DFT results

With r2SCAN with HSE06 band edges, we obtain for a substitutional Ti impurity at the Nb site in trilithium niobate (Li3NbO4) [I-43m, no. 217] (defect formation energy minimized over growth conditions) a formation energy E_f of the defect with charge +2 for a Fermi level at the top of the valence band of -0.66 eV, a formation energy E_f of the defect with charge +1 for a Fermi level at the top of the valence band of 0.26 eV, a formation energy E_f of the defect with charge 0 for a Fermi level at the top of the valence band of 1.64 eV and a formation energy E_f of the defect with charge -1 for a Fermi level at the top of the valence band of 2.75 eV.
With r2SCAN with HSE06 band edges, we obtain for an O monovacancy in CaAl2O(BO3)2 [R-3c, no. 167] (Wyckoff 6a (0, 0, 0.25), at the chemical potential limit that most favors the defect) (remark: further charges may be stable) a formation energy E_f of the defect with charge +2 for a Fermi level at the top of the valence band of -4.27 eV.
Calculations on antisite N on the Ga sublattice in Ca6GaN5 [P63/mcm, no. 193] (defect formation energy minimized over growth conditions) with r2SCAN with HSE06 band edges (remark: further charges may be stable) yield a formation energy E_f of the defect with charge +2 for a Fermi level at the top of the valence band of 0.32 eV.
With r2SCAN with HSE06 band edges, we obtain for antisite Sr on the Mg sublattice in Sr2MgTeO6 [C2/m, no. 12] (defect formation energy minimized over growth conditions) a formation energy E_f of the defect with charge +1 for a Fermi level at the top of the valence band of 1.25 eV.
With r2SCAN+rVV10 with HSE06 band edges, we obtain for antisite Ge on the Sn sublattice in SnGe7Te8 [R3m, no. 160] (defect formation energy minimized over growth conditions) a formation energy E_f of the defect with charge 0 for a Fermi level at the top of the valence band of -0.06 eV.
Calculations on a substitutional Mn impurity at the Ga site in Sr3Ga3SbSi2O14 [P321, no. 150] (defect formation energy minimized over growth conditions) with r2SCAN with HSE06 band edges (remark: further charges may be stable) yield a formation energy E_f of the defect with charge 0 for a Fermi level at the top of the valence band of 0.31 eV.
Calculations on Cu in an interstitial position in strontianite (strontium carbonate) (defect formation energy minimized over growth conditions) with r2SCAN with HSE06 band edges (remark: further charges may be stable) yield a formation energy E_f of the defect with charge +2 for a Fermi level at the top of the valence band of -1.52 eV and a formation energy E_f of the defect with charge +1 for a Fermi level at the top of the valence band of -0.54 eV.
Calculations on Cl on O's site in Sc11Nb3O24 [P1] (site 1a at 0.4 0.37 0.58, in the growth that favours it most) with r2SCAN with HSE06 band edges (remark: further charges may be stable) yield a formation energy E_f of the defect with charge +1 for a Fermi level at the top of the valence band of -1.70 eV.